Relaxed structures from a DFT study of an O vacancy near the interface of Al2O3 on Si(001)

They can include metastable forms and reference structures, such as a clean host or a free molecule. Learned potentials proposed many of the starting structures, and made any amorphous part.

A reaction's end (Al54H5O92Si104, charge +1), relaxed in r2SCAN:
255
Lattice="10.8885 0 0 0 10.8885 0 0.0498 0.3116 31.9149" pbc="T T T"
O 1.459 4.241 0.012
O 4.034 7.076 0.104
Si 0.244 5.29 0.522
Si 5.109 5.91 0.538
Si 6.003 10.42 0.489
Si 8.37 2.569 0.554
Si 7.73 8.75 0.634
Si 10.693 0.422 0.684
Si 2.563 3.183 0.691
Si 3.044 8.241 0.708
Si 6.861 1.326 1.839
Si 1.383 6.953 1.806
Si 6.802 6.964 1.843
Si 9.569 4.156 1.869
Si 9.486 9.68 1.88
Si 1.428 1.541 1.952
Si 4.101 4.331 1.984
Si 4.308 9.669 1.994
Si 5.508 2.825 3.15
Si 2.836 0.143 3.229
Si 8.203 5.576 3.159
Si 0.027 8.3 3.17
Si 8.199 0.122 3.345
Si 10.891 2.843 3.319
Si 2.702 5.649 3.31
Si 5.534 8.258 3.371
Si 6.851 4.202 4.54
Si 1.409 9.661 4.547
Si 4.148 1.524 4.596
Si 1.376 4.235 4.64
Si 9.551 6.943 4.56
Si 9.558 1.487 4.678
Si 4.098 6.947 4.672
Si 6.872 9.63 4.705
Si 5.483 5.545 5.945
Si 0.061 0.111 5.96
Si 5.48 0.143 5.987
Si 2.761 2.861 5.962
Si 8.184 2.874 5.977
Si 0.011 5.597 5.97
Si 2.736 8.322 5.98
Si 8.236 8.268 6.009
Si 1.403 1.485 7.327
Si 4.123 4.211 7.321
Si 9.55 4.229 7.337
Si 1.385 6.949 7.34
Si 6.836 6.906 7.331
Si 4.101 9.668 7.34
Si 9.595 9.652 7.337
Si 6.84 1.504 7.352
Si 2.743 0.124 8.704
Si 8.222 0.125 8.688
Si 0.023 2.844 8.681
Si 5.463 2.864 8.695
Si 2.765 5.572 8.678
Si 8.194 5.571 8.707
Si 0.038 8.307 8.71
Si 5.471 8.288 8.681
Si 4.11 1.486 10.036
Si 1.393 4.206 10.031
Si 9.544 6.964 10.05
Si 6.849 9.648 10.039
Si 9.56 1.487 10.081
Si 6.834 4.209 10.061
Si 4.121 6.923 10.06
Si 1.381 9.659 10.085
Si 5.505 0.153 11.373
Si 2.731 2.814 11.389
Si 8.159 2.833 11.43
Si 0.027 5.593 11.358
Si 5.517 5.589 11.433
Si 2.749 8.28 11.412
Si 8.183 8.295 11.444
Si 10.903 0.117 11.469
Si 4.157 4.142 12.684
Si 9.52 4.27 12.692
Si 4.159 9.665 12.686
Si 1.391 1.479 12.818
Si 6.82 1.461 12.838
Si 1.363 6.92 12.762
Si 9.497 9.665 12.843
Si 6.862 6.944 12.863
Si 10.812 2.908 14.034
Si 2.805 5.496 13.967
Si 5.479 8.394 14.13
Si 2.835 10.95 14.1
Si 5.445 2.839 14.173
Si 8.242 5.538 14.212
Si 10.862 8.263 14.15
Si 8.135 11.011 14.281
Si 1.429 4.165 15.309
Si 4.1 6.91 15.275
Si 1.393 9.635 15.415
Si 9.495 1.631 15.521
Si 4.099 1.453 15.574
Si 6.827 4.163 15.554
Si 9.549 6.943 15.642
Si 6.74 9.666 15.724
Si 0.451 0.599 16.457
Si 2.162 2.3 16.559
Si 5.675 5.869 16.649
Si 2.615 8.063 16.639
Si 0.408 5.729 16.667
Si 7.945 8.088 17.028
Si 5.596 0.424 17.116
Si 7.977 2.699 17.062
O 6.829 6.887 17.292
O 1.499 6.914 17.352
O 6.984 1.355 17.544
H 4.891 5.321 17.77
O 3.593 8.659 17.762
H 0.091 0.35 17.877
O 0.251 4.971 18.131
O 2.23 2.506 18.228
O 8.515 8.747 18.385
O 8.352 3.294 18.5
O 5.183 0.367 18.751
Al 1.027 3.705 19.157
Al 1.093 6.423 19.226
O 1.654 10.211 19.215
Al 1.684 1.028 19.262
Al 7.052 0.874 19.435
Al 3.801 8.314 19.426
O 0.342 2.131 19.64
O 2.34 4.895 19.586
O 5.469 7.651 19.588
O 8.824 0.579 19.651
O 5.256 4.792 19.817
O 7.888 5.567 19.858
O 2.191 7.67 19.945
Al 8.691 9.592 19.937
Al 6.239 6.149 20.034
Al 7.695 3.75 20.162
O 6.586 2.315 20.3
O 6.94 10.158 20.339
Al 4.417 0.241 20.424
Al 1.102 9.084 20.399
O 2.907 1.149 20.536
Al 9.872 1.614 20.625
Al 3.773 4.531 20.586
Al 9.219 6.578 20.596
O 0.204 4.577 20.654
O 4.289 9.425 20.704
O 10.29 9.525 20.745
H 0.985 5.073 20.934
Al 6.045 8.711 20.984
O 8.152 8.09 21.066
O 9.092 3.118 21.207
O 4.102 3.126 21.636
O 6.103 6.649 21.778
O 5.217 0.764 21.917
O 10.681 0.904 21.999
Al 5.825 2.535 22.049
O 6.932 4.058 22.048
O 3.335 5.567 22.044
Al 2.817 1.967 22.107
O 9.08 5.681 22.206
O 1.46 9.341 22.155
Al 10.37 4.389 22.285
O 1.511 3.161 22.405
Al 10.637 10.028 22.528
O 6.242 9.142 22.737
Al 4.654 6.482 22.762
O 7.357 1.656 22.892
Al 8.256 8.419 22.868
Al 6.68 10.926 22.875
Al 8.289 3.092 23.016
Al 2.177 4.658 23.065
O 0.69 5.58 23.084
Al 7.239 5.587 23.08
O 10.052 8.308 23.17
O 8.404 10.21 23.186
O 4.01 7.993 23.268
O 2.202 0.934 23.376
O 10.037 3.089 23.514
Al 2.474 8.811 23.453
Al 0.425 1.745 23.566
O 5.309 2.742 23.96
O 5.498 5.569 23.973
Al 0.04 7.004 23.981
O 7.683 7.149 23.951
O 10.726 10.86 24.231
O 7.965 4.361 24.305
Al 5.022 9.193 24.29
O 3.025 4.108 24.458
O 5.782 10.84 24.492
O 1.498 7.856 24.579
Al 4.784 4.211 24.734
O 3.26 9.794 24.741
Al 9.112 10.513 24.82
Al 2.222 0.47 25.136
Al 5.124 1.435 25.096
O 1.074 2.047 25.342
O 10.255 6.167 25.37
Al 8.877 5.063 25.611
Al 7.415 7.679 25.647
O 5.727 8.282 25.645
O 3.503 1.599 25.742
O 8.546 9.07 25.67
Al 2.33 3.177 25.902
O 8.562 0.637 26.168
Al 2.02 8.437 26.229
O 7.716 6.091 26.442
O 1.46 10.223 26.428
O 4.507 4.357 26.505
O 1.856 4.939 26.519
O 5.916 2.05 26.562
O 9.886 4.225 26.819
O 3.486 7.437 26.768
Al 0.291 5.742 26.937
Al 3.386 5.704 27.085
Al 7.38 1.387 27.191
O 0.814 7.521 27.186
Al 5.201 8.107 27.42
Al 8.238 9.759 27.353
Al 4.742 2.867 27.685
O 7.279 8.284 27.664
Al 0.424 10.865 27.74
O 2.734 2.918 27.767
O 9.949 9.723 27.931
Al 9.696 2.983 28.011
O 7.984 2.657 28.194
Al 7.627 6.583 28.173
O 7.067 10.89 28.206
O 10.626 1.516 28.343
O 5.674 6.55 28.277
O 4.699 9.434 28.361
O 9.462 6.865 28.501
Al 10.645 8.135 28.478
O 0.543 5.217 28.693
O 4.442 1.354 28.763
O 3.326 5.289 28.869
O 1.812 10.935 28.928
Al 2.713 1.539 28.961
O 5.613 3.781 28.961
Al 1.925 4.194 28.965
Al 5.467 10.755 29.116
O 7.976 5.227 29.302
Al 5.018 5.405 29.429
Al 7.292 3.642 29.544
Al 9.828 5.406 29.626
O 9.93 3.515 29.698
O 1.657 2.668 29.928
O 0.56 8.584 29.881
Al 10.852 2.061 30.2
Al 1.41 9.936 30.375
O 5.709 10.915 30.833
O 0.397 0.413 31.034
O 5.546 5.545 31.044
O 7.543 3.153 31.159
O 10.304 6.026 31.167
H 8.197 8.68 31.164
H 3.444 2.874 31.535
O 2.638 9.6 31.486
O 9.786 1.97 31.884

A reaction's end (Al54H5O92Si104, charge +1), relaxed in r2SCAN:
255
Lattice="10.8885 0 0 0 10.8885 0 0.0498 0.3116 31.9149" pbc="T T T"
O 1.455 4.234 0.008
O 4.025 7.071 0.1
Si 8.356 2.561 0.549
Si 0.237 5.281 0.521
Si 5.099 5.903 0.531
Si 5.99 10.417 0.492
Si 7.719 8.745 0.634
Si 10.682 0.416 0.682
Si 2.556 3.174 0.691
Si 3.035 8.236 0.704
Si 6.853 1.32 1.841
Si 1.375 6.946 1.804
Si 6.793 6.955 1.839
Si 9.56 4.146 1.867
Si 9.478 9.673 1.88
Si 1.418 1.533 1.952
Si 4.095 4.324 1.981
Si 4.297 9.66 1.996
Si 2.826 0.134 3.231
Si 5.5 2.818 3.152
Si 8.194 5.567 3.157
Si 0.019 8.291 3.171
Si 8.191 0.114 3.346
Si 10.882 2.834 3.32
Si 2.696 5.64 3.309
Si 5.525 8.247 3.372
Si 6.844 4.194 4.542
Si 4.14 1.515 4.598
Si 1.37 4.226 4.64
Si 9.543 6.933 4.561
Si 1.401 9.65 4.551
Si 9.551 1.477 4.681
Si 4.091 6.936 4.675
Si 6.865 9.62 4.706
Si 5.476 5.535 5.949
Si 0.053 0.1 5.966
Si 5.472 0.133 5.989
Si 2.754 2.851 5.965
Si 8.177 2.863 5.98
Si 10.893 5.586 5.971
Si 2.729 8.309 5.984
Si 8.228 8.257 6.012
Si 1.398 1.473 7.332
Si 4.117 4.199 7.326
Si 9.546 4.217 7.34
Si 1.377 6.935 7.345
Si 6.83 6.895 7.336
Si 9.588 9.639 7.343
Si 4.095 9.656 7.343
Si 6.833 1.492 7.356
Si 2.738 0.11 8.709
Si 8.214 0.112 8.695
Si 0.017 2.831 8.688
Si 5.458 2.851 8.701
Si 2.756 5.558 8.685
Si 8.191 5.558 8.71
Si 0.032 8.293 8.716
Si 5.464 8.276 8.687
Si 4.106 1.47 10.042
Si 1.389 4.189 10.041
Si 6.841 9.635 10.048
Si 9.556 1.47 10.088
Si 6.833 4.197 10.064
Si 4.111 6.912 10.066
Si 9.539 6.949 10.058
Si 1.377 9.644 10.092
Si 5.496 0.138 11.387
Si 2.726 2.791 11.398
Si 8.155 2.816 11.435
Si 0.024 5.582 11.367
Si 5.512 5.578 11.43
Si 2.743 8.27 11.426
Si 8.175 8.282 11.452
Si 10.899 10.987 11.479
Si 4.158 4.126 12.678
Si 9.52 4.249 12.694
Si 4.149 9.655 12.709
Si 6.818 1.444 12.848
Si 1.392 1.45 12.834
Si 1.359 6.907 12.778
Si 6.843 6.938 12.868
Si 9.496 9.643 12.855
Si 10.824 2.892 14.037
Si 2.819 5.484 13.964
Si 2.822 10.918 14.143
Si 5.435 2.822 14.175
Si 8.225 5.521 14.193
Si 10.857 8.248 14.176
Si 5.468 8.387 14.157
Si 8.137 10.994 14.29
Si 1.446 4.158 15.298
Si 4.086 6.9 15.296
Si 9.511 1.611 15.521
Si 6.817 4.159 15.54
Si 1.393 9.588 15.478
Si 4.089 1.454 15.594
Si 9.513 6.91 15.636
Si 6.739 9.665 15.751
Si 0.463 0.587 16.483
Si 2.155 2.31 16.59
Si 0.37 5.689 16.646
Si 5.662 5.849 16.655
Si 2.539 7.931 16.703
Si 7.995 2.709 17.026
Si 7.932 8.06 17.044
Si 5.609 0.458 17.132
O 1.436 6.782 17.315
O 6.808 6.866 17.328
O 6.996 1.407 17.567
H 4.874 5.266 17.754
O 3.499 8.509 17.848
H 0.103 0.385 17.915
O 10.853 4.564 17.911
H 9.888 4.321 18.091
O 2.211 2.51 18.259
O 8.471 3.403 18.422
O 8.539 8.709 18.391
O 5.199 0.397 18.772
Al 1.684 1.01 19.266
Al 1.003 3.715 19.27
O 1.671 10.187 19.253
Al 7.055 0.873 19.448
Al 3.765 8.273 19.513
O 8.828 0.589 19.63
O 2.324 4.899 19.609
O 5.459 7.651 19.636
O 0.365 2.11 19.724
O 5.285 4.81 19.8
O 7.931 5.588 19.866
Al 8.7 9.58 19.93
Al 6.271 6.161 20.049
Al 1.041 6.283 20.048
Al 7.756 3.777 20.164
O 2.201 7.648 20.173
O 6.649 2.356 20.266
O 6.966 10.145 20.316
Al 4.413 0.263 20.446
O 0.048 4.8 20.427
Al 1.073 9.087 20.443
O 2.899 1.156 20.555
Al 3.797 4.536 20.561
Al 9.87 1.574 20.657
Al 9.245 6.562 20.688
O 4.298 9.447 20.725
O 10.277 9.588 20.768
Al 6.05 8.739 20.984
O 8.174 8.091 21.085
O 9.142 3.115 21.191
O 4.124 3.134 21.619
O 6.161 6.648 21.798
O 5.307 0.783 21.879
Al 2.716 2.097 22.046
Al 5.865 2.561 22.039
O 6.971 4.075 22.028
O 3.417 5.623 21.996
O 10.607 0.912 22.087
O 1.504 3.41 22.093
Al 10.545 4.381 22.132
O 1.434 9.407 22.201
O 9.119 5.637 22.255
Al 10.597 10.033 22.563
O 6.261 9.169 22.737
Al 4.71 6.514 22.77
O 7.425 1.697 22.89
Al 8.239 8.427 22.879
Al 6.726 10.969 22.876
Al 8.376 3.146 22.982
Al 2.211 4.764 22.974
O 0.75 5.705 22.989
Al 7.274 5.579 23.089
O 10.037 8.326 23.196
O 8.418 10.219 23.201
O 4.023 8.002 23.29
O 2.094 1.155 23.381
Al 2.485 8.831 23.447
O 10.139 3.155 23.487
Al 0.309 1.687 23.692
O 5.321 2.752 23.935
O 5.505 5.566 23.982
Al 0.048 7.023 23.972
O 7.681 7.153 23.962
O 7.979 4.345 24.311
Al 5.035 9.242 24.267
O 10.703 10.852 24.302
O 2.976 4.088 24.374
O 5.833 10.872 24.492
O 1.507 7.897 24.595
O 3.293 9.936 24.594
Al 4.742 4.206 24.69
Al 9.077 10.503 24.853
Al 2.235 0.508 25.118
Al 5.138 1.457 25.079
O 10.278 6.153 25.349
O 1.034 2.024 25.444
Al 8.884 5.07 25.597
O 5.708 8.313 25.642
O 3.508 1.643 25.714
Al 7.39 7.68 25.651
O 8.519 9.066 25.694
Al 2.315 3.196 25.888
O 8.552 0.643 26.185
Al 1.971 8.409 26.269
O 7.725 6.099 26.44
O 1.504 10.209 26.419
O 4.457 4.342 26.463
O 1.854 4.951 26.486
O 5.906 2.054 26.561
O 9.878 4.228 26.818
O 3.463 7.447 26.768
Al 0.285 5.721 26.927
Al 3.379 5.707 27.078
Al 7.362 1.387 27.199
O 0.776 7.502 27.204
Al 5.186 8.115 27.419
Al 8.222 9.753 27.377
Al 4.714 2.862 27.666
O 7.252 8.281 27.681
Al 0.43 10.871 27.712
O 2.719 2.924 27.769
O 9.951 9.723 27.92
Al 9.687 2.978 28.007
O 7.975 2.655 28.197
O 5.646 6.537 28.248
Al 7.613 6.578 28.174
O 7.051 10.889 28.216
O 10.614 1.509 28.343
O 4.68 9.431 28.372
O 9.433 6.873 28.531
Al 10.621 8.133 28.498
O 0.532 5.207 28.683
O 4.425 1.35 28.753
O 5.592 3.779 28.941
O 3.308 5.29 28.86
O 1.8 10.932 28.92
Al 2.698 1.539 28.957
Al 1.913 4.189 28.98
Al 5.447 10.755 29.123
O 7.956 5.218 29.297
Al 5.001 5.402 29.418
Al 7.268 3.635 29.539
Al 9.812 5.398 29.626
O 9.921 3.511 29.695
O 1.644 2.661 29.933
O 0.553 8.578 29.89
Al 10.837 2.051 30.196
Al 1.401 9.935 30.372
O 5.692 10.919 30.838
O 0.387 0.407 31.032
O 5.532 5.543 31.032
O 7.527 3.147 31.154
O 10.299 6.014 31.165
H 8.185 8.678 31.162
H 3.437 2.865 31.534
O 2.631 9.597 31.481
O 9.771 1.96 31.879

A reaction's end (Al54H5O92Si104, charge +1), relaxed in r2SCAN:
255
Lattice="10.8885 0 0 0 10.8885 0 0.0498 0.3116 31.9149" pbc="T T T"
O 4.039 7.072 0.093
Si 8.355 2.563 0.547
Si 0.245 5.286 0.521
Si 5.107 5.901 0.532
Si 6.003 10.422 0.484
Si 7.732 8.749 0.623
Si 10.687 0.419 0.688
Si 2.566 3.183 0.677
Si 3.046 8.239 0.692
Si 6.863 1.319 1.842
Si 1.39 6.949 1.797
Si 6.81 6.956 1.827
Si 1.433 1.539 1.941
Si 9.573 4.143 1.863
Si 9.489 9.671 1.878
Si 4.103 4.324 1.979
Si 4.311 9.662 1.984
Si 5.514 2.82 3.147
Si 8.213 5.57 3.148
Si 2.843 0.139 3.218
Si 0.036 8.293 3.164
Si 8.207 0.114 3.343
Si 0.011 2.835 3.314
Si 2.709 5.644 3.305
Si 5.543 8.249 3.358
Si 6.865 4.194 4.532
Si 1.424 9.652 4.538
Si 4.16 1.513 4.59
Si 1.388 4.226 4.634
Si 9.565 6.931 4.553
Si 9.573 1.475 4.674
Si 4.114 6.936 4.664
Si 6.884 9.617 4.698
Si 5.502 5.535 5.937
Si 0.08 0.099 5.955
Si 5.495 0.132 5.981
Si 2.777 2.85 5.955
Si 8.201 2.864 5.969
Si 0.027 5.587 5.965
Si 2.755 8.312 5.971
Si 8.252 8.256 6.001
Si 1.426 1.47 7.32
Si 6.862 1.49 7.344
Si 4.146 4.195 7.312
Si 9.57 4.215 7.331
Si 1.409 6.935 7.332
Si 6.859 6.892 7.325
Si 9.618 9.636 7.33
Si 4.123 9.654 7.335
Si 2.767 0.11 8.699
Si 8.249 0.111 8.679
Si 0.049 2.83 8.674
Si 5.489 2.85 8.688
Si 2.792 5.556 8.669
Si 8.219 5.557 8.704
Si 0.066 8.292 8.702
Si 5.497 8.274 8.674
Si 4.14 1.47 10.029
Si 1.424 4.188 10.022
Si 9.58 6.944 10.042
Si 6.883 9.629 10.03
Si 9.592 1.468 10.072
Si 6.861 4.193 10.057
Si 4.153 6.902 10.052
Si 1.41 9.64 10.081
Si 5.54 0.135 11.361
Si 2.764 2.799 11.382
Si 8.195 2.815 11.419
Si 0.065 5.574 11.354
Si 5.551 5.575 11.433
Si 2.781 8.256 11.401
Si 8.223 8.278 11.433
Si 0.045 10.987 11.465
Si 4.183 4.131 12.682
Si 9.56 4.246 12.685
Si 4.204 9.632 12.667
Si 6.861 1.439 12.823
Si 1.43 1.457 12.811
Si 1.401 6.899 12.761
Si 9.533 9.642 12.843
Si 6.916 6.924 12.857
Si 10.851 2.884 14.032
Si 2.842 5.485 13.982
Si 5.493 2.826 14.147
Si 5.539 8.377 14.117
Si 2.879 10.911 14.076
Si 8.3 5.52 14.211
Si 10.901 8.241 14.15
Si 8.164 10.987 14.278
Si 1.447 4.156 15.317
Si 4.175 6.896 15.265
Si 1.461 9.586 15.408
Si 4.167 1.412 15.527
Si 9.531 1.599 15.517
Si 6.875 4.14 15.534
Si 9.608 6.918 15.657
Si 6.775 9.646 15.737
Si 0.508 0.563 16.407
Si 2.217 2.24 16.453
Si 5.732 5.84 16.645
Si 2.689 8.016 16.644
Si 0.488 5.743 16.721
Si 8.01 2.675 17.043
Si 7.989 8.06 17.028
Si 5.623 0.413 17.136
O 1.633 6.848 17.276
O 6.872 6.864 17.298
O 7.014 1.344 17.551
H 4.95 5.273 17.758
O 3.614 8.627 17.802
H 0.216 0.391 17.866
O 2.292 2.398 18.143
O 0.287 4.972 18.185
O 8.565 8.713 18.385
O 8.392 3.312 18.461
O 5.199 0.397 18.777
Al 1.173 3.608 18.925
Al 1.664 0.951 19.228
O 1.68 10.136 19.235
H 0.109 7.658 19.296
Al 7.068 0.87 19.455
Al 1.096 6.269 19.55
Al 3.789 8.289 19.473
O 0.394 2.181 19.631
O 5.478 7.659 19.638
O 8.85 0.603 19.655
O 2.233 4.766 19.707
O 5.14 4.838 19.823
O 7.829 5.545 19.902
Al 8.716 9.564 19.926
Al 7.754 3.737 20.122
Al 6.179 6.133 20.107
O 2.296 7.541 20.092
O 6.633 2.346 20.287
Al 1.046 8.94 20.318
O 6.997 10.117 20.309
Al 4.378 0.291 20.443
O 2.85 1.178 20.533
Al 9.895 1.661 20.611
Al 3.713 4.542 20.664
O 10.695 5.69 20.69
O 4.286 9.468 20.701
O 10.277 9.516 20.757
Al 9.052 6.396 20.872
Al 6.001 8.773 20.977
O 9.218 3.242 21.134
O 8.223 8.011 21.111
O 4.058 3.121 21.666
O 6.103 6.633 21.838
O 5.305 0.777 21.866
O 10.617 0.922 22.017
Al 2.59 2.152 22.001
O 1.39 3.522 22.031
Al 5.832 2.555 22.062
O 6.916 4.06 22.076
O 3.349 5.633 22.075
O 1.424 9.316 22.129
Al 10.51 4.501 22.169
O 8.945 5.572 22.439
Al 10.62 10.016 22.5
O 6.241 9.174 22.723
Al 4.657 6.522 22.811
O 7.435 1.707 22.876
Al 8.208 8.417 22.904
Al 6.722 10.98 22.875
Al 8.335 3.196 23.017
Al 2.126 4.795 23.034
Al 7.178 5.556 23.194
O 0.663 5.683 23.199
O 10.011 8.317 23.211
O 8.39 10.212 23.196
O 3.998 8.018 23.32
O 2.024 1.222 23.358
Al 2.45 8.836 23.435
O 10.089 3.163 23.483
Al 0.241 1.695 23.676
O 5.292 2.738 23.946
O 5.436 5.561 24.028
O 7.606 7.171 24.006
Al 10.894 7.064 24.078
O 10.688 10.848 24.249
Al 5.006 9.262 24.268
O 2.917 4.05 24.384
O 7.89 4.306 24.416
O 3.256 9.991 24.538
O 5.819 10.88 24.488
O 1.482 7.939 24.63
Al 4.681 4.179 24.702
Al 9.065 10.504 24.835
Al 2.183 0.528 25.095
Al 5.092 1.447 25.086
O 10.188 6.223 25.446
O 0.975 2.015 25.454
O 3.46 1.645 25.715
Al 8.826 5.082 25.653
Al 7.353 7.704 25.693
O 5.67 8.35 25.665
O 8.504 9.08 25.699
Al 2.253 3.192 25.904
O 8.546 0.657 26.17
Al 1.946 8.425 26.303
O 1.478 10.222 26.415
O 4.411 4.346 26.474
O 1.805 4.966 26.489
O 7.66 6.111 26.478
O 5.866 2.052 26.563
O 9.854 4.239 26.845
O 3.436 7.453 26.788
Al 0.242 5.739 26.968
Al 3.331 5.709 27.085
Al 7.344 1.404 27.176
O 0.764 7.519 27.246
Al 5.148 8.131 27.436
Al 8.209 9.773 27.377
Al 4.685 2.872 27.671
O 7.239 8.302 27.689
Al 0.409 10.883 27.712
O 2.675 2.929 27.777
O 9.933 9.735 27.932
Al 9.663 2.981 28.021
O 7.948 2.665 28.193
Al 7.583 6.597 28.205
O 7.032 10.909 28.201
O 5.625 6.57 28.288
O 10.593 1.514 28.356
O 4.652 9.453 28.383
O 9.412 6.879 28.548
Al 10.593 8.147 28.527
O 0.513 5.215 28.713
O 4.399 1.366 28.761
O 5.57 3.79 28.938
O 3.283 5.292 28.869
O 1.779 10.929 28.919
Al 2.67 1.541 28.961
Al 1.888 4.192 29.012
Al 5.435 10.776 29.12
O 7.934 5.226 29.318
Al 4.976 5.409 29.426
Al 7.244 3.641 29.544
Al 9.787 5.401 29.645
O 9.899 3.513 29.707
O 0.515 8.587 29.927
O 1.625 2.657 29.95
Al 10.817 2.05 30.205
Al 1.392 9.936 30.377
O 5.703 10.936 30.832
O 0.386 0.409 31.038
O 5.524 5.524 31.037
O 7.518 3.142 31.155
O 10.285 6.019 31.179
H 8.202 8.685 31.151
H 3.449 2.883 31.518
O 2.641 9.594 31.465
O 9.768 1.958 31.882
O 1.518 4.561 31.906
